In-Zn-O in the amorphous phase (In:Zn at. ratio 1:2), O atom (bonded to 4 In; 2.70 Å from the defect) at an O vacancy (charge 0; the missing O was bonded to 1 In and 3 Zn; nearest metals In at 1.3 Å, Zn at 1.7 Å, Zn at 2.4 Å, Zn at 2.6 Å and Zn at 3.5 Å); LAK on r²SCAN geometries (remark: such values missed their lab check; a learned potential made the glass); ¹⁷O NMR quadrupolar coupling parameter C_Q -2.10 MHz
In-Zn-O in the amorphous phase (In:Zn at. ratio 1:5), O atom (bonded to 1 In and 3 Zn at 1.88 to 2.22 Å), pristine structure from quench run 1; r²SCAN with semicore states (remark: such values missed their lab check; a learned potential made the glass); ¹⁷O NMR quadrupolar coupling parameter C_Q 5.26 MHz
a-InGaZnO4 obtained at a quenching rate of 270 K ps⁻¹, O atom (bonded to 2 In and 2 Zn; 3.76 Å from the defect) at an O vacancy holding two H (charge +2; as one H on metal and a hydroxyl; the missing O was bonded to 1 In, 1 Ga and 2 Zn; nearest metals Ga at 1.8 Å, In at 2.1 Å, Zn at 2.4 Å, Zn at 2.5 Å and In at 3.5 Å); LAK on r²SCAN geometries (remark: such values missed their lab check; a learned potential made the glass); ¹⁷O NMR quadrupolar coupling parameter C_Q 3.25 MHz
a-In2O3, O atom (bonded to 4 In; to 3 In without the defect; 3.98 Å from the defect) at interstitial H (charge -1; as a hydroxyl; nearest metals In at 2.6 Å, In at 2.6 Å, In at 2.8 Å, In at 2.9 Å and In at 3.0 Å); HSE06 on r²SCAN geometries (remark: such values missed their lab check; a learned potential made the glass; it may ionize in a larger cell; metals trap two of the electrons, and in HSE06 such forms are almost never as stable as charge +1; includes a lasting rearrangement of the glass); ¹⁷O NMR quadrupolar coupling parameter C_Q -3.15 MHz
a-InGaZnO (In:Ga:Zn = 1:1:2), O atom (bonded to 2 In and 2 Zn at 1.91 to 2.32 Å), pristine structure from quench run 4; HSE06 on r²SCAN geometries (remark: such values missed their lab check; a learned potential made the glass); ¹⁷O NMR quadrupolar coupling parameter C_Q -2.70 MHz
amorphous In-Ga-Zn oxide (In:Ga:Zn = 10:1:1), O atom (bonded to 4 In; 3.18 Å from the defect) at interstitial H (charge -1; as a hydroxyl; nearest metals In at 2.4 Å, In at 2.5 Å, In at 2.6 Å, In at 2.9 Å and In at 3.1 Å); LAK on r²SCAN geometries (remark: such values missed their lab check; a learned potential made the glass; it may ionize in a larger cell; metals trap two of the electrons, and in HSE06 such forms are almost never as stable as charge +1); ¹⁷O NMR quadrupolar coupling parameter C_Q 2.23 MHz
In-Ga-O in the amorphous phase (In:Ga at. ratio 2:1), O atom (bonded to 2 In and 2 Ga; to 1 In and 2 Ga without the defect; 2.58 Å from the defect) at an O vacancy holding one H (charge -1; as H on metal; the missing O was bonded to 3 In and 1 Ga; nearest metals In at 1.7 Å, Ga at 2.2 Å, In at 2.2 Å, Ga at 2.5 Å and Ga at 3.5 Å); HSE06 on r²SCAN geometries (remark: such values missed their lab check; a learned potential made the glass; metals trap two of the electrons, and in HSE06 such forms are almost never as stable as charge +1; the sign means little, as η is near 1); ¹⁷O NMR quadrupolar coupling parameter C_Q 2.41 MHz
a-InGaZnO (In:Ga:Zn = 3:1:2), O atom (bonded to 3 In; to 3 In and 1 Zn without the defect; 2.66 Å from the defect) at an O vacancy holding one H (charge +1; as H on metal; the missing O was bonded to 2 In and 2 Zn; nearest metals Zn at 1.9 Å, In at 2.1 Å, In at 2.9 Å, Zn at 3.1 Å and Ga at 3.1 Å); r²SCAN (remark: such values missed their lab check; a learned potential made the glass; the sign means little, as η is near 1); ¹⁷O NMR quadrupolar coupling parameter C_Q -3.64 MHz; η (EFG) 0.94
a-InGaZnO (In:Ga:Zn = 4:2:3), O atom (bonded to 3 In at 2.12 to 2.21 Å), pristine structure from quench run 5; r²SCAN with semicore states (remark: such values missed their lab check; a learned potential made the glass); ¹⁷O NMR quadrupolar coupling parameter C_Q 3.80 MHz
In-Ga-O in the amorphous phase (In:Ga at. ratio 1:1), O atom (bonded to 2 In and 1 Ga; 3.95 Å from the defect) at an O vacancy holding one H (charge +1; as H on metal; the missing O was bonded to 2 In and 1 Ga; nearest metals In at 1.8 Å, In at 2.0 Å, Ga at 2.8 Å, In at 3.6 Å and Ga at 3.7 Å); HSE06 on r²SCAN geometries (remark: such values missed their lab check; a learned potential made the glass; includes a lasting rearrangement of the glass); ¹⁷O NMR quadrupolar coupling parameter C_Q 6.03 MHz
a-InGaZnO (In:Ga:Zn = 1:3:2), O atom (bonded to 1 Ga and 3 Zn at 1.89 to 2.07 Å), pristine structure from quench run 4; HSE06 on r²SCAN geometries (remark: such values missed their lab check; a learned potential made the glass); ¹⁷O NMR quadrupolar coupling parameter C_Q -2.07 MHz
In-Ga-O in the amorphous phase (In:Ga at. ratio 3:1), O atom (bonded to 2 In and 1 Ga; 3.55 Å from the defect) at an O vacancy (charge 0; the missing O was bonded to 3 In; nearest metals In at 1.8 Å, In at 2.2 Å, In at 2.3 Å, In at 2.8 Å and Ga at 3.8 Å); LAK on r²SCAN geometries (remark: such values missed their lab check; a learned potential made the glass; the sign means little, as η is near 1); ¹⁷O NMR quadrupolar coupling parameter C_Q 3.10 MHz
amorphous In-Ga-Zn oxide (In:Ga:Zn = 2:1:1), O atom (bonded to 4 In; 2.56 Å from the defect) at interstitial H (charge -1; as H on metal; nearest metals Ga at 1.9 Å, In at 2.0 Å, Zn at 2.5 Å, In at 3.0 Å and In at 3.1 Å); r²SCAN (remark: such values missed their lab check; a learned potential made the glass; usually not the lowest form at this charge); ¹⁷O NMR quadrupolar coupling parameter C_Q -1.33 MHz; η (EFG) 0.50
amorphous In-Ga-Zn oxide (In:Ga:Zn = 2:3:1), O atom (bonded to 2 Ga and 1 Zn; 3.41 Å from the defect) at an O vacancy (charge +2; the missing O was bonded to 2 Ga and 1 Zn; nearest metals Zn at 1.6 Å, Ga at 2.4 Å, Ga at 2.7 Å, Zn at 3.5 Å and Ga at 3.5 Å); LAK on r²SCAN geometries (remark: such values missed their lab check; a learned potential made the glass); ¹⁷O NMR quadrupolar coupling parameter C_Q 6.06 MHz
amorphous Ga-Zn oxide (Ga:Zn = 5:1), O atom (bonded to 3 Ga at 1.82 to 1.95 Å) (the higher in coupling of 2 such), defect-free, quenched sample 1; r²SCAN (remark: such values missed their lab check; a learned potential made the glass); ¹⁷O NMR quadrupolar coupling parameter C_Q 5.84 MHz; η (EFG) 0.55
a-InGaZnO (In:Ga:Zn = 1:1:4), O atom (bonded to 1 In, 1 Ga and 2 Zn at 1.84 to 2.24 Å), pristine structure from quench run 2; r²SCAN (remark: such values missed their lab check; a learned potential made the glass); ¹⁷O NMR quadrupolar coupling parameter C_Q 3.30 MHz; η (EFG) 0.77
In-Zn-O in the amorphous phase (In:Zn at. ratio 1:1), O atom (bonded to 2 In and 1 Zn; 3.47 Å from the defect) at an O vacancy holding one H (charge -1; as H on metal; the missing O was bonded to 2 In and 1 Zn; nearest metals In at 1.9 Å, Zn at 2.1 Å, In at 2.2 Å, In at 3.2 Å and Zn at 3.6 Å); r²SCAN (remark: such values missed their lab check; a learned potential made the glass; the structure isn't a minimum in HSE06; it may ionize in a larger cell; metals trap two of the electrons, and in HSE06 such forms are almost never as stable as charge +1); ¹⁷O NMR quadrupolar coupling parameter C_Q -4.56 MHz; η (EFG) 0.52
a-InGaZnO (In:Ga:Zn = 1:3:6), O atom (bonded to 1 Ga and 3 Zn; 2.99 Å from the defect) at interstitial H (charge -1; as H on metal; nearest metals Zn at 1.7 Å, In at 1.9 Å, Zn at 2.8 Å, Zn at 2.9 Å and Zn at 3.2 Å); r²SCAN (remark: such values missed their lab check; a learned potential made the glass; usually not the lowest form at this charge); ¹⁷O NMR quadrupolar coupling parameter C_Q 4.52 MHz; η (EFG) 0.35
a-InGaZnO (In:Ga:Zn = 4:1:1), O atom (bonded to 3 In; 2.59 Å from the defect) at an O vacancy holding one H (charge -1; as H on metal; the missing O was bonded to 4 In; nearest metals In at 1.8 Å, In at 2.0 Å, In at 2.6 Å, In at 2.8 Å and In at 3.4 Å); HSE06 on r²SCAN geometries (remark: such values missed their lab check; a learned potential made the glass; it may ionize in a larger cell; metals trap two of the electrons, and in HSE06 such forms are almost never as stable as charge +1); ¹⁷O NMR quadrupolar coupling parameter C_Q 5.69 MHz
a-InGaZnO (In:Ga:Zn = 5:1:3), O atom (of a hydroxyl; neighbours Zn at 1.96 Å (which has 4 O), In at 2.20 Å (6 O), In at 2.63 Å (6 O); H at 0.997 Å; 1.0 Å from the defect) at interstitial H (charge +1; as a hydroxyl; nearest metals Zn at 2.4 Å, In at 2.5 Å, In at 2.8 Å, In at 3.0 Å and In at 3.1 Å); HSE06 on r²SCAN geometries (remark: such values missed their lab check; a learned potential made the glass; the sign means little, as η is near 1); ¹⁷O NMR quadrupolar coupling parameter C_Q 5.06 MHz; η (EFG) 0.72
amorphous In-Zn oxide (In:Zn = 5:1), O atom (bonded to 3 In and 1 Zn; 3.53 Å from the defect) at interstitial H (charge +1; as a hydroxyl; nearest metals Zn at 2.6 Å, In at 2.7 Å, Zn at 2.8 Å, In at 2.9 Å and In at 3.2 Å); r²SCAN (remark: such values missed their lab check; a learned potential made the glass); ¹⁷O NMR quadrupolar coupling parameter C_Q 5.01 MHz; η (EFG) 0.40
Ga-Zn-O in the amorphous phase (Ga:Zn at. ratio 1:2), O atom (bonded to 2 Ga and 1 Zn; to 2 Ga and 2 Zn without the defect; 3.54 Å from the defect) at interstitial H (charge -1; as H on metal; nearest metals Ga at 1.6 Å, Zn at 1.8 Å, Zn at 2.8 Å, Ga at 2.9 Å and Ga at 2.9 Å); r²SCAN (remark: such values missed their lab check; a learned potential made the glass; usually not the lowest form at this charge; the sign means little, as η is near 1); ¹⁷O NMR quadrupolar coupling parameter C_Q 2.53 MHz; η (EFG) 0.94
a-InGaZnO (In:Ga:Zn = 2:2:1), O atom (bonded to 1 In, 1 Ga and 2 Zn; 3.36 Å from the defect) at interstitial H (charge -1; as a hydroxyl; nearest metals In at 2.6 Å, In at 2.6 Å, In at 2.8 Å, Zn at 3.1 Å and In at 3.2 Å); LAK on r²SCAN geometries (remark: such values missed their lab check; a learned potential made the glass; metals trap two of the electrons, and in HSE06 such forms are almost never as stable as charge +1; includes a lasting rearrangement of the glass); ¹⁷O NMR quadrupolar coupling parameter C_Q 2.94 MHz
amorphous In-Ga-Zn oxide (In:Ga:Zn = 5:1:6), O atom (bonded to 1 In and 2 Zn at 1.92 to 2.04 Å), defect-free, quenched sample 1; r²SCAN with semicore states (remark: such values missed their lab check; a learned potential made the glass; the sign means little, as η is near 1); ¹⁷O NMR quadrupolar coupling parameter C_Q -2.34 MHz